First-principles data

| Compound | Case | Functional | Remark | Log10 of the net rate per site in s⁻¹, ignoring competing reactions (250 °C) | Log10 of the net rate per site in s⁻¹, ignoring competing reactions (400 °C) | Log10 of the net rate per site in s⁻¹, ignoring competing reactions (550 °C) |
|---|---|---|---|---|---|---|
| methylated amorphous SiO2 (a model of SiOCH), with 2.8 Si-CH3 and 1.4 OH per nm² | reaction O-[C5H13O2Si]* + MoO2Cl2 → O-MoO2Cl* + [C5H13O2Si]Cl at a full inhibitor layer of trimethoxy(propyl)silane (bound by Si(nPr)(OMe)3 + H* → SiC5H13O2* + CH4O; 0.7 per nm²), 1.45 nm² cell, gas at 10 Pa | transition-state theory on optB88-vdW//r2SCAN+rVV10 | not checked against measurements; one patch of a glass that a learned potential made; the slab may have a lower form; with estimated vibrations | -9.0 | -7.0 | -5.7 |